compound  symmetry  theory  result
Ti3Al7  C2/m  PET-OMAD-S (machine-learned potential)  volume per atom 15.5 Å³/atom
Au2ZnGa3  Pn-3m  r2SCAN  density 9.979 g/cm3; mean distance to the closest neighbouring atom 2.624 Å; lattice parameter a 6.059 Å; average nearest-neighbor distance at the 4-coordinate Ga site 2.624 Å